Simulation summary

Task: estimate the PBEsol result for dinickel silicide (space group #139) (at the lattice parameters of Pt₂Si).
Answer: net magnetization 0.00 μ_B/atom

Q: What does PBEsol give for VTe (space group Cmcm) (on the lattice of VSe)?
A: The net magnetization is 0.00 μ_B/atom.

Task: estimate the HSE03 result for NiMn₂SnO₆ (space group #146) (biaxially strained by -1.5% in the (0001) plane).
Answer: net magnetization 0.60 μ_B/atom

Task: estimate the PBE result for ScMnSi (space group #189) (moments aligned ferromagnetically).
Answer: net magnetization 0.70 μ_B/atom